Computed values

With r2SCAN ΔSCF on r2SCAN+rVV10 geometries, we obtain for a C atom (bonded to 3 H and Al; C-Al 1.94 Å) of intact adsorbed AlMe2(OiPr) on dehydrated amorphous SiO2 surface exposing strained silicon atoms and bearing 1.4 free OH groups per square nanometer (adsorbed at an areal density of 0.69/nm²) (remark: its lab check passed, but had no case like this; one small patch, and a learned potential made the glass; the surface is metastable, as it has a lower form; at best metastable, as a reacted form is lower) a C 1s binding energy (referenced to the vacuum level of the adsorbate-free surface, calibrated to one measured line) of 288.80 eV.